[r2SCAN] Be₃Zn₃S₅Se (P3m1), under biaxial strain of +2% in the (0001) plane: cell volume per atom = 18.0 Å³ per atom